First-principles data

Task: estimate the SevenNet-0 (machine-learned potential) result for the (010) surface plane of Ge2N2O in No. 9 (10.8 Å thick film).
Answer: surface energy 1.34 J/m²

Task: estimate the PET-OMat-S (machine-learned potential) result for the (100) surface plane of Ge3C in No. 115 (16.3 Å thick film).
Answer: surface energy 0.59 J/m²

Q: What does PET-OMat-S (machine-learned potential) give for the (010) surface plane of FeNiB2 in No. 11 (9.0 Å thick film)?
A: The surface energy is 2.81 J/m².

Task: estimate the DFT (LDA) result for the (100) surface plane of FeCo2Pd2 in No. 12 (10.9 Å thick film) (remark: doubtful: it includes the strain energy of another functional's geometry).
Answer: surface energy 2.78 J/m²

Q: What does DFT (PBE) give for the (100) surface plane of GeSiN2O in No. 4 (14.5 Å thick film)?
A: The surface energy is 1.60 J/m².

Q: What does DFT (LDA) give for the (010) surface of InGaAlP3 in Imm2 (7.9 Å film) (remark: doubtful: it includes the strain energy of another functional's geometry)?
A: The surface energy is 0.93 J/m².

Q: What does PBE+D3(BJ) give for the (110) surface plane of stishovite (silicon dioxide) in No. 136 (12.0 Å thick film) (remark: doubtful: it includes the strain energy of another functional's geometry)?
A: The surface energy is 1.51 J/m².
Experiment gives SiO2 (amorphous) a mean surface energy of 0.259 J/m² (296 K, heat of solution).

Task: estimate the PET-OMat-S (machine-learned potential) result for the (111) surface plane of iron in No. 225 (7.9 Å thick film).
Answer: surface energy 2.50 J/m²
In the lab, Fe (δ, Im-3m) shows a mean surface energy of 2.22 J/m² (high temperature, near melting point).

Task: estimate the DFT (PBEsol) result for the (11-20) surface plane of CuInSSe in No. 156 (4.0 Å thick film).
Answer: surface energy 0.31 J/m²

Q: What does SevenNet-0 (machine-learned potential) give for the (110) surface of Au3CuIn2 in P4mm (10.0 Å film)?
A: The surface energy is 0.36 J/m².

Task: estimate the MACE-MPA-0 (machine-learned potential) result for the (110) surface plane of TiAu2 in No. 139 (4.8 Å thick film).
Answer: surface energy 1.00 J/m²

Q: What does DFT (r2SCAN) give for the (11-20) surface plane of InAlN2 in No. 160 (8.3 Å thick film)?
A: The surface energy is 1.60 J/m².

Task: estimate the PET-OMAD-S (machine-learned potential) result for the (11-20) surface plane of thallium indium disulfide-III in No. 194 (7.7 Å thick film).
Answer: surface energy 0.34 J/m²

Task: estimate the MACE-MPA-0 (machine-learned potential) result for the (010) surface plane of orthorhombic iron tetraboride (7.9 Å thick film).
Answer: surface energy 3.09 J/m²

Q: What does PET-OMAD-S (machine-learned potential) give for the (110) surface of B20 PtAl in P213 (10.4 Å film)?
A: The surface energy is 1.83 J/m².

Q: What does PBE+D3 give for the (11-20) surface of In2NAs in P3m1 (7.7 Å film) (remark: doubtful: it includes the strain energy of another functional's geometry)?
A: The surface energy is 0.36 J/m².